aqueous cleavage of the Si-N bond of Si(OSi(OH)3)(OH)2-NHSiH3 (a cluster model of nitride with silica on it) by F⁻, plus 3 explicit H2O, etchant conc. 1 M, proceeding associatively by ωB97M-V/SMD//B3LYP-D4 (remark: this method missed its lab check) → G_rel of the reactant complex (RC) at 25 °C, with the infinitely separated reactants set to zero 1.4 kJ mol⁻¹, ΔG‡(TS1) vs. separated reactants (Si–F formation, 25 °C) 27.7 kJ mol⁻¹, relative free energy ΔG of the adduct IM1 at 25 °C (separated reactants taken as zero) 14.6 kJ mol⁻¹, G_rel of the 2nd TS (2 H transfers, T = 25 °C, zero at isolated reactants) 55.4 kJ mol⁻¹, ΔG of the second intermediate vs. separated reactants (adduct, 25 °C) 24.3 kJ mol⁻¹, G_rel of the 3rd TS (Si-N bond-breaking step, T = 25 °C, zero at isolated reactants) 31.7 kJ mol⁻¹
gaseous tetrakis(dimethylamido)titanium (Ti(NMe2)4), Ti atom (bonded to 4 N), isolated molecule by PBEsol ΔSCF on r2SCAN+rVV10 geometries (remark: its calibration, in a metal, may not carry over; less sure for a transition metal in a compound) → Ti 2p3/2 binding energy (referenced to the vacuum level, calibrated to one measured line) 460.31 eV
SiO2 (#152), low-quartz structure, tension ∥ [10-10], all other σij = 0 by r2SCAN → transverse strain ε⊥ orthogonal to [-12-10] and the load under an applied tensile strain of 27.5% -13.9 %, transverse strain ε⊥ orthogonal to [-12-10] and the load under an applied tensile strain of 30% -15.3 %, transverse strain ε⊥ orthogonal to [-12-10] and the load under an applied tensile strain of 32.5% -16.7 %, transverse strain ε⊥ orthogonal to [-12-10] and the load under an applied tensile strain of 35% -18.1 %, transverse strain ε⊥ orthogonal to [-12-10] and the load under an applied tensile strain of 37.5% -19.5 %, transverse strain ε⊥ orthogonal to [-12-10] and the load under an applied tensile strain of 40% -20.8 %
amorphous WO3 with an OH density of 4.1 nm⁻², as a model of native W oxide, MoCl5 adsorbed on a full inhibitor layer of (dimethylamino)trimethylsilane (bound by SiMe3(NMe2) + H* → SiC3H9* + C2H7N; 2.7 per nm²), in-plane cell area 1.46 nm² by HSE06-D3(BJ)//r2SCAN+rVV10 (remark: not checked against measurements; one patch of a glass that a learned potential made) → E_ads of the molecule (negative = bound) -0.64 eV
3C-SiC, chromium substituting for silicon, q = +2, n_def = 1 × 10²⁰ cm⁻³, no scattering by free carriers by r2SCAN + T-matrix and Boltzmann transport (remark: this method missed its lab check on dopants that give free carriers) → average phonon-defect scattering rate at 2 THz due to the mass difference only 0.051 ns⁻¹, average phonon-defect scattering rate at 3 THz due to the mass difference only 0.30 ns⁻¹, average phonon-defect scattering rate at 4 THz due to the mass difference only 1.2 ns⁻¹, average phonon-defect scattering rate at 6 THz due to the mass difference only 14 ns⁻¹, average phonon-defect scattering rate at 8 THz due to the mass difference only 79 ns⁻¹, average phonon-defect scattering rate at 12 THz due to the mass difference only 37 ns⁻¹
van der Waals stack of two oppositely oriented ZrSe2 monolayers in the AbC AcB arrangement, stacking order: bottom → top, anions: uppercase by HSE06 on r2SCAN+rVV10 geometries (remark: not checked against measurements) → site-averaged interlayer electrostatic potential difference φ_upper − φ_lower 46.3 mV
Ag(111) with a terrace Br coverage of 3.5 nm⁻², etch step *AgBr + *Br → AgBr2(g) (the Ag is an adatom, and takes Br from the terrace), 1.15 nm² slab cell by rev-vdW-DF2//r2SCAN+rVV10 (remark: not checked against measurements; its electronic state is in doubt; the open-shell product is less sure) → energy change on desorption of the gaseous product 2.92 eV, product desorption energy, starting from its lowest-energy adsorption mode found 3.23 eV
a-Al2O3 with an areal F density of 7.2 atoms nm⁻², band of the antisymmetric Al-F stretch of F bonded to two Al (mixed with the motion of the slab's own bonds; one mode per cell), 1.1 nm² per periodic cell by PBEsol (remark: not checked against measurements; one small patch, and a learned potential made the glass; less sure, as it couples to atoms that were held; rough, from few k-points) → infrared intensity per cell, sum of the two in-plane polarizations 220 km/mol
TiBr* -> Ti* + Br* on TiN(100) terminated by both N and Ti by harmonic transition-state theory on r2SCAN+rVV10//rev-vdW-DF2 (remark: the same calculation in rev-vdW-DF2 missed its lab check on barriers) → log10(k1/s⁻¹), forward step, T = 200 °C -0.5, log10(k1/s⁻¹), forward step, T = 300 °C 1.9, log10(k1/s⁻¹), forward step, T = 400 °C 3.6, log₁₀(k_−1/s⁻¹), reverse step, per site with θ = 1 for each reacting adsorbate, T = 300 °C 13.1
the reaction SiF3I* → SiF3* + I* on Si/Ti-terminated C54-TiSi2(131) (axes a < b < c) by optB88-vdW//rev-vdW-DF2 (remark: the same calculation in rev-vdW-DF2 missed its lab check) → activation barrier relative to the adsorbed reactant 0.12 eV, transition-state energy relative to the gas-phase reactant -0.84 eV
O interstitial near the amorphous HfO2/amorphous InGaZnO4 interface, d = 1.4 Å from interface 1 into a-InGaZnO4, bonding: 1 O (q = +2), 1 Ga + 3 Zn (q = -2), EF = VBM of a-InGaZnO4, reference: molecular O2 by r2SCAN (remark: one site in one model; includes a wider rearrangement of the stack; the defect moves or rebonds away from this site; not checked against measurements) → defect formation energy in charge state -1 1.92 eV, defect formation energy in charge state -2 3.03 eV
monoclinic Ga2O3, fluorine substituting for oxygen, 3-fold O site, two of its bonds to octahedral Ga, q = +1 by r2SCAN → F self-force constant along the softest principal axis 3.9 eV/Å², middle eigenvalue of the on-site force-constant matrix of F 4.4 eV/Å², on-site force constant of F along the stiffest direction 11.8 eV/Å²
amorphous In-Ga-Zn oxide (In:Ga:Zn = 3:1:1), O atom (bonded to 3 In; 2.66 Å from the defect) at an O vacancy (charge 0; the missing O was bonded to 4 In; nearest metals In at 1.9 Å, In at 2.0 Å, In at 2.6 Å, In at 2.6 Å and In at 3.6 Å) by r2SCAN (remark: not checked against measurements; a learned potential made the glass; with the core hole its sign may differ) → initial-state O 1s core-level binding energy shift relative to the O average in the defect-free film -0.10 eV, initial-state chemical shift of the O 1s XPS binding energy from the same atom's defect-free value 0.28 eV
β-Si3N4, platinum interstitial, charge +1, spin 1/2, about Ci symmetry, nucleus: N with 3 Si at 1.74 to 1.75 Å, 2.67 Å from the atom with the most spin, mean of 2 alike by PBEsol on HSE06 geometries → ¹⁴N Fermi contact hyperfine constant -1.03 MHz, b(¹⁴N) in A∥ = a + 2b -0.10 MHz, ¹⁴N quadrupole coupling constant e²qQ/h -1.94 MHz, ∫(ρ↑ − ρ↓) dV over the atom's Voronoi cell -0.006 electrons
gas-phase dissociative electron attachment e⁻ + Ir(acac)(cod) → Ir(acac)⁻ + cod, acac: acetylacetonato, cod: 1,5-cyclooctadiene by PBE0-D3(BJ)//ωB97X-D3(BJ) (remark: not checked against measurements; a ground state's spin is unsure) → Eth (thermochemical, 0 K) 4.54 eV
gas-phase reaction Sb(OiPr)3 → Sb(OH)(OiPr)2 + propene by transition-state theory on ωB97M(2)//PBE0-D3(BJ) (remark: not checked against measurements) → base-10 logarithm of the high-pressure limiting rate constant (in s⁻¹) at 200 °C -13.5, base-10 logarithm of the high-pressure limiting rate constant (in s⁻¹) at 300 °C -8.8, base-10 logarithm of the high-pressure limiting rate constant (in s⁻¹) at 400 °C -5.4
the reaction C2H2* → 2 CH* on Ir(111) precovered with 7.8 CH per nm², 1.03 nm² cell by rev-vdW-DF2 (remark: the barrier may be too high, as the path starts above the reactants' lowest state) → r‡(C–C), breaking bond 2.23 angstrom, ν‡ (magnitude of the imaginary frequency, fixed slab) 268 1/cm, q_Bader(ads) at the TS -0.51 e, ZPE correction to the forward barrier -0.07 eV
H-terminated Si(100)-(2×1) (one H per dimer atom), band of the umbrella of CH3 bonded to N (3 modes per cell) at the reacting site after the step Si-H* + Hf(NEtMe)4 → Si-Hf(NEtMe)3* + HNEtMe, 1.2 nm² per periodic cell by rev-vdW-DF2 (remark: the product may have lower forms) → intensity-weighted ⟨ν̃_harm⟩ 1396 1/cm
oxidative addition RhH(CO)3(g) + NH3(g) → RhH2(NH2)(CO)3(g) by ωB97X-D3(BJ) → Hirshfeld stockholder charge of the first reactant's rhodium atom 0.07 e, separation between the N and H atoms of the second reactant's reacting bond 1.01 angstrom, Mayer bond index for the N-H bond that reacts in the second reactant 1.00, net atomic charge of N in the second reactant from Hirshfeld analysis -0.33 e
amorphous In-Ga-Zn oxide (In:Ga:Zn = 3:1:2), In atom (with a share of the trapped electrons; neighbours O at 2.11, 2.13 and 2.17 Å; nearest metal In at 2.80 Å; 3.19 Å from the defect) at an O vacancy holding one H (charge -1; as H on metal; the missing O was bonded to 1 In, 1 Ga and 2 Zn; nearest metals Zn at 1.9 Å, Ga at 1.9 Å, Zn at 2.4 Å, In at 3.2 Å and Ga at 3.4 Å) by HSE06 ΔSCF on r2SCAN geometries (remark: not checked against measurements; a learned potential made the glass; it may ionize in a larger cell; metals trap two of the electrons, and in HSE06 such forms are almost never as stable as charge +1; without the cell's charged background, about 0.2 eV higher per unit of positive charge) → In 3d core-level binding energy shift relative to the In average in the defect-free film -0.19 eV
gaseous Si(OSiH3), name: (siloxo)silicon by ωB97M-V without VV10//ωB97X-D3(BJ) → magnitude of the dipole moment 0.77 D
Al solute at the (21-31) twin boundary in hexagonal close-packed Ru, one solute per 0.93 nm² of GB, occupying the Ru site that is most compressed by r2SCAN (remark: this method missed its lab check) → dopant or impurity segregation energy, bulk Ru substitutional site as zero (negative if trapped) -0.21 eV
amorphous HfO2 with a surface fluorine density of 6.7 nm⁻², C atom (in C2H3O2; bonded to 2 O and C) of reacted acetic acid (split into C2H3O2 (on Hf) and H (on O)), coverage 0.84 × 10¹⁴ cm⁻² by r2SCAN ΔSCF on r2SCAN+rVV10 geometries (remark: its lab check passed, but had no case like this; one small patch, and a learned potential made the glass; the surface is metastable, as it has a lower form; other products may be lower; less sure, as electrons probably drifted into a level that the hole pulls down) → carbon 1s ionisation energy referred to the adsorbate-free surface's vacuum level after calibration against a single measured line 294.72 eV
cyclo[CH(SiH2)CHCHCHCH](ads) → cyclo[CH(SiH)CHCHCHCH](ads) + H(ads) on the Ni-terminated (100) surface of δ-Ni2Si, indexed with b < a < c by r2SCAN+rVV10//rev-vdW-DF2 (remark: not checked against measurements) → ΔE_rxn (species adsorbed separately) 0.07 eV